clean W(110) vs. a-Si3N4, σ(NH2) = 4.3 nm⁻², σ(NH) = 4.3 nm⁻², initial uptake of Mo(C6H6)2 after the inhibitor acetic acid (100 Pa; a full layer wherever it stays), precursor at 10 Pa; transition-state theory on optB88-vdW//r²SCAN+rVV10 (no better than guessing on published processes) (remark: r2SCAN+rVV10 missed its lab check on sticking probabilities; first steps on ideal surfaces, not a film's selectivity; one patch of a glass that a learned potential made; the limits are for a further step that takes 1 s or no time; the slab has a lower form; this approach missed its lab check on selectivity; uptake on Si3N4 is rough; uptake on W(110) is rough); lower limit of log10 of the uptake rate on W(110) over that on Si3N4 (150 °C): -21.1; upper limit of log10 of the uptake rate on W(110) over that on Si3N4 (150 °C): -11.2